BaCaSc8Ga10 [I4/mmm] / v2-sregTM / density of states within about 0.4 eV of the Fermi level 0.577 states/eV per atom
La-Pt-Ga compound La3Pt4Ga4 [C2/m] / DFT-PBEsol / density of states within about 0.4 eV of the Fermi level 0.493 states/eV per atom
Pd-Ag-Zn compound Pd8AgZn2 [Immm] / DFT-PBEsol / density of states within about 0.4 eV of the Fermi level 0.910 states/eV per atom / shear modulus (Hill average) 44.38 GPa / Young's modulus (Hill average) 122.3 GPa / Poisson's ratio (Hill average) 0.378 / longitudinal speed of sound in a polycrystal 4.525 km/s / transverse speed of sound in a polycrystal 2.003 km/s
manganese nickel sulfide (MnNiS4) [Imma] / DFT (LDA) (remark: not the ground state) / density of states within about 0.4 eV of the Fermi level 0.489 states/eV per atom / spin polarisation near the Fermi level -16.39 % / largest spin moment on one atom 2.557 μB
calcium yttrium zirconium arsenide (CaY2ZrAs4) [P2/m], Ba_Ca defect, substitution level 1/4 / DFT-r2SCAN / density of states within about 0.4 eV of the Fermi level 0.148 states/eV per atom
U-Os-Al compound U2OsAl3 [P6_3/mmc] / mBEEF / density of states within about 0.4 eV of the Fermi level 1.358 states/eV per atom / spin polarisation near the Fermi level 67.86 % / largest spin moment on one atom 2.507 μB
Mg4Rh2PtAu [R-3m] / TASK / density of states within about 0.4 eV of the Fermi level 0.232 states/eV per atom
calcium silver zinc silicide (CaAgZnSi2) [I-4m2], neutral Si_Zn defect, periodic cell with 25 atoms / DFT (LDA) / density of states within about 0.4 eV of the Fermi level 0.227 states/eV per atom
BiMn7O12 [Cm] / DFT-r2SCAN / density of states within about 0.4 eV of the Fermi level 0.157 states/eV per atom / spin polarisation near the Fermi level 99.92 % / largest spin moment on one atom 3.584 μB
Hf-Rh-Ga compound HfRh4Ga3 [P4/mmm] / r²SCAN-L / density of states within about 0.4 eV of the Fermi level 0.366 states/eV per atom
BaAu3Ge [P4/nmm], In substituting for Au (site 1 of 3), 16.7% In / DFT (LDA) / density of states within about 0.4 eV of the Fermi level 0.425 states/eV per atom
CoTeS2 [R-3m], P_S defect, 7.14% P doping / DFT (LDA) (remark: doubtful: the cells may differ in a second way, such as a distortion that only some of them made, so their differences needn't come from the stated change) / density of states within about 0.4 eV of the Fermi level 0.478 states/eV per atom